tetragonal SmCoIn<sub>5</sub> intermetallic in P4/mmm, (112)-oriented surface, terminated by 2 In over SmCoIn by r²SCAN => E<sub>surf</sub> 0.9 J/m2
tetragonal SrCuSF in P4/nmm, (102)-oriented surface, terminated by CuF over SrS by r²SCAN => vertical relaxation of surface fluorine (negative towards the centre of the slab) 0.12 Å, vertical relaxation of surface copper (negative towards the centre of the slab) -0.49 Å
rhombohedral Sr<sub>2</sub>PtGa intermetallic in R3m by r2SCAN+rVV10 => monolayer strain on release from the crystal 1.2 %, stacking period per layer in the parent crystal 8.00 Å, minimum interatomic separation between neighbouring layers 4.69 Å
monoclinic Bi<sub>2</sub>O<sub>3</sub> (bismuth trioxide) in P2<sub>1</sub>/c, Zr-for-Bi substitution, 4e Wyckoff site, (x, y, z) = (0.07, 0.13, 0.16) by HSE (remark: further charges may be stable) => (+/-) thermodynamic transition level above the valence band edge 2.93 eV, (+/-) thermodynamic transition level below the conduction band edge 0.40 eV